{"compound": "gas-phase ion-pair formation e⁻ + iPrNH2 → CH3CH(CH2)NH2⁺ (rearranged) + H⁻ + e⁻", "system": "parent molecule: isopropylamine", "method": "ωB97M-V//ωB97X-D3(BJ)", "remark": "not checked against measurements", "thermodynamic threshold (T = 0 K) [eV]": 8.24}
{"compound": "dissociative electron ionisation of isolated ZrF2(OH)2 (products: ZrF2(OH), OH⁺, 2 e⁻)", "method": "PBE0-D3(BJ)//ωB97X-D3(BJ)", "remark": "not checked against measurements", "thermodynamic threshold (T = 0 K) [eV]": 18.29}
{"compound": "gas-phase dissociative electron attachment e⁻ + RuCpH → RuCp + H⁻", "method": "ωB97M-V//ωB97X-D3(BJ)", "remark": "not checked against measurements", "thermodynamic threshold (T = 0 K) [eV]": 2.40}
{"compound": "the gas-phase dissociative electron attachment e⁻ + FeOCl2 → FeOCl⁻ + Cl", "method": "CCSD(T)//ωB97X-D3(BJ)", "remark": "not checked against measurements; some of this molecule's thresholds have a large triples correction", "thermodynamic threshold (T = 0 K) [eV]": -0.13}
{"compound": "dissociation of an isolated TiBr4 molecule into TiBr3 and Br⁻ upon capture of a free electron", "method": "PBE0-D3(BJ)//ωB97X-D3(BJ)", "remark": "not checked against measurements", "thermodynamic threshold (T = 0 K) [eV]": -0.11}
{"compound": "the gas-phase dissociative ionization e⁻ + nPrSH → CH3CH2CH2S + H⁺ + 2 e⁻", "system": "parent molecule: 1-propanethiol", "method": "PBE0-D3(BJ)//ωB97X-D3(BJ)", "remark": "not checked against measurements", "thermodynamic threshold (T = 0 K) [eV]": 17.18}
{"compound": "gas-phase dissociative ionization e⁻ + SiEt4 → SiEt3 + C2H5⁺ + 2 e⁻", "method": "ωB97M-V//ωB97X-D3(BJ)", "remark": "not checked against measurements", "thermodynamic threshold (T = 0 K) [eV]": 11.84}
{"compound": "gas-phase dissociative ionization e⁻ + InBr3(py) → InBr3 + pyridine⁺ + 2 e⁻", "system": "py: pyridine", "method": "B2GP-PLYP-D3(BJ)//ωB97X-D3(BJ)", "remark": "not checked against measurements", "thermodynamic threshold (T = 0 K) [eV]": 10.54}
{"compound": "the gas-phase dissociative ionization e⁻ + POF → PO + F⁺ + 2 e⁻", "method": "B2GP-PLYP-D3(BJ)//ωB97X-D3(BJ)", "remark": "not checked against measurements", "thermodynamic threshold (T = 0 K) [eV]": 22.89}
{"compound": "Ag⁻ production from gas-phase AgBr by electron attachment with Br atom loss", "method": "CCSD(T)//ωB97X-D3(BJ)", "remark": "not checked against measurements; includes a large, rough spin-orbit shift", "thermodynamic threshold (T = 0 K) [eV]": 1.47}
{"compound": "gas-phase dissociative ionization e⁻ + SH(OiPr) → S(OiPr)⁺ + H + 2 e⁻", "method": "PBE0-D3(BJ)//ωB97X-D3(BJ)", "remark": "not checked against measurements", "thermodynamic threshold (T = 0 K) [eV]": 11.47}
{"compound": "the gas-phase dissociative electron attachment e⁻ + P(SH) → P + SH⁻", "method": "B2GP-PLYP-D3(BJ)//ωB97X-D3(BJ)", "remark": "not checked against measurements; a ground state's spin is unsure", "thermodynamic threshold (T = 0 K) [eV]": 0.48}
{"compound": "gas-phase ion-pair formation e⁻ + Ti(NMe2)2(OH)2 → Ti(NMe2)(OH)2⁺ + NMe2⁻ + e⁻", "method": "ωB97M-V//ωB97X-D3(BJ)", "remark": "not checked against measurements", "thermodynamic threshold (T = 0 K) [eV]": 9.10}
{"compound": "capture of a free electron by vapor-phase Ru(C2H4)(CO) with dissociation to Ru(CO)⁻ + C2H4", "method": "r2SCAN-D4//ωB97X-D3(BJ)", "remark": "not checked against measurements; a ground state's spin is unsure", "thermodynamic threshold (T = 0 K) [eV]": 0.41}
{"compound": "capture of a free electron by vapor-phase RuBr2(CO)3 with dissociation to RuBr2(CO)2⁻ + CO", "method": "ωB97M-V//ωB97X-D3(BJ)", "remark": "not checked against measurements", "thermodynamic threshold (T = 0 K) [eV]": -2.04}
{"compound": "the gas-phase dissociative ionization e⁻ + AlH2Br → AlH2⁺ + Br + 2 e⁻", "method": "ωB97M-V//ωB97X-D3(BJ)", "remark": "not checked against measurements", "thermodynamic threshold (T = 0 K) [eV]": 11.40}
{"compound": "the gas-phase dissociative ionization e⁻ + GaMe2(CH2SiMe3) → GaMe(CH2SiMe3)⁺ + CH3 + 2 e⁻", "method": "PBE0-D3(BJ)//ωB97X-D3(BJ)", "remark": "not checked against measurements", "thermodynamic threshold (T = 0 K) [eV]": 8.73}
{"compound": "gas-phase dissociative electron attachment e⁻ + SnCl3(dmae) → SnCl2(dmae) + Cl⁻", "system": "dmae: 2-dimethylaminoethoxo", "method": "r2SCAN-D4//ωB97X-D3(BJ)", "remark": "not checked against measurements", "thermodynamic threshold (T = 0 K) [eV]": -0.03}
{"compound": "dissociation of an isolated SiClBr2I molecule into SiBr2I and Cl⁻ upon capture of a free electron", "method": "B2GP-PLYP-D3(BJ)//ωB97X-D3(BJ)", "remark": "not checked against measurements", "thermodynamic threshold (T = 0 K) [eV]": 0.84}
{"compound": "gas-phase dissociative ionization e⁻ + SiMe(NC4H8) → Si(NC4H8)⁺ + CH3 + 2 e⁻", "system": "ligand: pyrrolidino", "method": "CCSD(T)//ωB97X-D3(BJ)", "remark": "not checked against measurements", "thermodynamic threshold (T = 0 K) [eV]": 9.34}
{"compound": "the gas-phase ion-pair formation e⁻ + BMeBr → BBr⁻ + CH3⁺ + e⁻", "method": "r2SCAN-D4//ωB97X-D3(BJ)", "remark": "not checked against measurements", "thermodynamic threshold (T = 0 K) [eV]": 12.77}
{"compound": "the gas-phase dissociative ionization e⁻ + SiF2ClBr → SiFClBr⁺ + F + 2 e⁻", "method": "B2GP-PLYP-D3(BJ)//ωB97X-D3(BJ)", "remark": "not checked against measurements", "thermodynamic threshold (T = 0 K) [eV]": 14.62}
{"compound": "gas-phase dissociative electron attachment e⁻ + CF2CFCF2 → CF2=C=CF2 + F⁻", "system": "parent molecule: pentafluoroallyl radical", "method": "CCSD(T)//ωB97X-D3(BJ)", "remark": "not checked against measurements", "thermodynamic threshold (T = 0 K) [eV]": -0.72}
{"compound": "electron-induced loss of a singly charged hydrogen cation from gas-phase TaH2F leaving neutral TaHF and 2 free electrons", "method": "PBE0-D3(BJ)//ωB97X-D3(BJ)", "remark": "not checked against measurements; a ground state's spin is unsure", "thermodynamic threshold (T = 0 K) [eV]": 16.84}